Computed values

formula	symmetry	theory	shear modulus [GPa]	Young's modulus [GPa]
Rb2Te2	Pbam	r2SCAN+rVV10	11	27
FeMnSi2	P21	r²SCAN	109	276
In3Li3Pt4SnTi4	R3m	r2SCAN+rVV10	66	172
ordered PrI0.5Br0.5Cl2	Pm	r2SCAN+rVV10	20	50